First-principles data

Within LDA, InGaAl4As6 [C222, orthorhombic] (+1.2% biaxial strain parallel to (001)) is found to have an effective mass of electrons of 0.07 m₀.